Calculations on monoclinic ordered PdSi0.75Ge0.25 (Pm, #6) with DFT-PBE (remark: doubtful: it includes the strain energy of another functional's geometry) yield an energy relative to the composition-weighted average of PdSi and PdGe in their Pnma forms of 6.096 meV atom⁻¹.